Computed values

Crystal  Space group  Functional  Result
Mo3C2  R-3c  r²SCAN  optical reflectivity R at 450 nm 55 %; optical reflectivity R at 550 nm 59 %; optical reflectivity R at 633 nm 60 %; optical reflectivity R at 650 nm 60 %
SrCl2·H2O  #62  r²SCAN  nearest-neighbour O–H distance 0.97 Å; nearest-neighbour H–Cl distance 2.34 Å; nearest-neighbour Sr–O distance 2.64 Å